DFT results

HSE run on Au4Ag2In3 [C2/m, monoclinic] finished: formation enthalpy = -0.15 eV per atom
MACE-MPA-0 (machine-learned potential) run on Ba2Mg4CoPt [Pm, monoclinic] finished: formation enthalpy = -0.23 eV per atom
HSE run on Pd5PbSb [P4/mmm, tetragonal] (remark: doubtful: it includes the strain energy of another functional's geometry) finished: formation enthalpy = -0.56 eV per atom
GGA-PBEsol run on AlSbO4 [Cmcm, orthorhombic] finished: formation enthalpy = -1.90 eV per atom